{"formula": "elementary step (CH3)2NNH2* → CH3N(CH2)NH2* + H* on the Ru(0001) surface precovered by 3.1 Me-amd nm⁻²", "case": "1.59 nm² cell, Me-amd: N,N'-dimethylacetamidinate", "xc": "harmonic transition-state theory on RPBE//rev-vdW-DF2", "remark": "may be too fast, as any rise to the separated fragments isn't counted; the reactant is unbound in this method, so this means little", "log10(k1/s⁻¹), forward step, T = 200 °C": 5.7, "log10(k1/s⁻¹), forward step, T = 300 °C": 6.9, "log10(k1/s⁻¹), forward step, T = 400 °C": 7.7}
{"formula": "the reaction Rh(CH2CHCH2)(CO)2* → Rh(CO)2* + CH2CHCH2* on Rh(111) precovered with 7.9 O per nm²", "case": "1.01 nm² cell", "xc": "harmonic transition-state theory on optB88-vdW//rev-vdW-DF2", "remark": "the same calculation in rev-vdW-DF2 missed its lab check on clean surfaces' barriers; the layer rearranges into a higher form than its reference, and a lower one may exist; the search may have missed a lower arrangement of the layer; DFT didn't follow the whole path; may be too fast, as any rise to the separated fragments isn't counted", "log10(k1/s⁻¹), forward step, T = 200 °C": -7.0, "log10(k1/s⁻¹), forward step, T = 300 °C": -3.7, "log10(k1/s⁻¹), forward step, T = 400 °C": -1.4, "log10 γ (reaction probability per gas-phase collision with the surface, no blocking by the layer, 300 °C)": -5.1}
{"formula": "cleavage of fluorine from surface-bound Al(C2H5)2F, with Al(C2H5)2 and F both staying adsorbed, on NiAl(100) terminated by aluminum", "xc": "harmonic transition-state theory on RPBE//rev-vdW-DF2", "log10(k1/s⁻¹), forward step, T = 200 °C": 9.6, "log10(k1/s⁻¹), forward step, T = 300 °C": 10.2, "log10(k1/s⁻¹), forward step, T = 400 °C": 10.7, "log10 of the site-normalized backward rate constant in s⁻¹ at unit coverages, 300 °C": 7.0, "log10 of the reactive sticking coefficient at 300 °C": -0.1}
{"formula": "elementary step MoO2I2* + Si* ⟶ MoO2I* + SiI* on Si-precovered Mo(321) at 5.4 Si per nm²", "case": "1.11 nm² cell", "xc": "harmonic transition-state theory on optB88-vdW//rev-vdW-DF2", "remark": "the same calculation in rev-vdW-DF2 missed its lab check on clean surfaces' barriers; it may split as it lands; may be too fast, as any rise to the separated fragments isn't counted", "200 °C forward rate constant per site at unit coverages, log10(k/s⁻¹)": 4.7, "300 °C forward rate constant per site at unit coverages, log10(k/s⁻¹)": 6.0, "400 °C forward rate constant per site at unit coverages, log10(k/s⁻¹)": 7.0}
{"formula": "the reaction Si3H8* → SiH3SiHSiH3* + H* on Ni/Si-terminated NiSi(111) precovered with 1.9 acac per nm²", "case": "1.54 nm² cell, acac: acetylacetonate", "xc": "harmonic transition-state theory on optB88-vdW//rev-vdW-DF2", "remark": "the same calculation in rev-vdW-DF2 missed its lab check on clean surfaces' barriers; an adsorbed state may be short-lived", "log10(k1/s⁻¹), forward step, T = 200 °C": 12.1, "log10(k1/s⁻¹), forward step, T = 300 °C": 12.1, "log10(k1/s⁻¹), forward step, T = 400 °C": 12.2}
{"formula": "reaction RuF5* + Al* -> RuF4* + AlF* on aluminum-terminated RuAl(100) precovered with 14.9 Al/nm²", "case": "1.07 nm² cell", "xc": "harmonic transition-state theory on rev-vdW-DF2", "remark": "this method missed its lab check on clean surfaces' barriers; the surface itself rearranges; it may split as it lands; the layer is metastable; the barrier may be too low, as DFT didn't follow the whole path; may be too fast, as any rise to the separated fragments isn't counted; further bonds break past the saddle", "200 °C forward rate constant per site at unit coverages, log10(k/s⁻¹)": 9.5, "300 °C forward rate constant per site at unit coverages, log10(k/s⁻¹)": 10.2, "400 °C forward rate constant per site at unit coverages, log10(k/s⁻¹)": 10.7}
{"formula": "dissociation of Zn(C2H5)2* into Zn(C2H5)* and C2H5* on the Ir(111) surface precovered with C2H5 at 4.8 nm⁻²", "case": "1.03 nm² cell", "xc": "harmonic transition-state theory on r2SCAN+rVV10//rev-vdW-DF2", "remark": "the same calculation in rev-vdW-DF2 missed its lab check on clean surfaces' barriers; it may split as it lands; may be too fast, as any rise to the separated fragments isn't counted", "log10(k1/s⁻¹), forward step, T = 200 °C": 12.1, "log10(k1/s⁻¹), forward step, T = 300 °C": 12.2, "log10(k1/s⁻¹), forward step, T = 400 °C": 12.2}
{"formula": "reaction Cu(CH3CH(CH2)CH3)* → Cu(CH3C(CH2)CH3)* + H* on Al/Cu-terminated θ-CuAl2(101)", "xc": "harmonic transition-state theory on r2SCAN+rVV10//rev-vdW-DF2", "remark": "the same calculation in rev-vdW-DF2 missed its lab check on barriers; a bond is so stretched that an adsorbate may be little more than its pieces", "log10(k1/s⁻¹), forward step, T = 200 °C": 4.6, "log10(k1/s⁻¹), forward step, T = 300 °C": 6.0, "log10(k1/s⁻¹), forward step, T = 400 °C": 7.0}
{"formula": "the reaction SiHCl3* → SiCl3* + H* on Si-terminated tetragonal MoSi2(112) precovered with 16.9 F per nm²", "case": "1.24 nm² cell", "xc": "harmonic transition-state theory on rev-vdW-DF2", "remark": "this method missed its lab check on clean surfaces' barriers; the surface itself rearranges; the layer has a lower arrangement that the search missed; the layer rearranges into a higher form than its reference, and a lower one may exist; may include a further rebuilding of the surface; further bonds break past the saddle", "log10(k1/s⁻¹), forward step, T = 200 °C": -23.9, "log10(k1/s⁻¹), forward step, T = 300 °C": -17.6, "log10(k1/s⁻¹), forward step, T = 400 °C": -13.2}
{"formula": "SiF2I* → SiFI* + F* on Co/Si-terminated CoSi2(110)", "xc": "harmonic transition-state theory on r2SCAN+rVV10//rev-vdW-DF2", "remark": "the same calculation in rev-vdW-DF2 missed its lab check on barriers", "log10(k1/s⁻¹), forward step, T = 200 °C": 3.4, "log10(k1/s⁻¹), forward step, T = 300 °C": 5.0, "log10(k1/s⁻¹), forward step, T = 400 °C": 6.2, "log10 of the site-normalized backward rate constant in s⁻¹ at unit coverages, 300 °C": 9.5}
{"formula": "the reaction Hf(HI)NI3* → HfNI3* + HI* on Hf/N-terminated HfN(100)", "xc": "harmonic transition-state theory on r2SCAN+rVV10//rev-vdW-DF2", "remark": "the same calculation in rev-vdW-DF2 missed its lab check on barriers; freeing the products takes more than this barrier; only an estimate, as no saddle converged; a reactant or product has no intact minimum", "log10(k1/s⁻¹), forward step, T = 200 °C": 9.3, "log10(k1/s⁻¹), forward step, T = 300 °C": 9.9, "log10(k1/s⁻¹), forward step, T = 400 °C": 10.3}